CoTe₂Zn in Pmmm, on the lattice of ZnMnTe2 | DFT-PBEsol | net magnetization: 0.00 μB per atom
CMgSSn in R3m | PET-MAD-S 1.6 (machine-learned potential) | formation energy: 0.26 eV/atom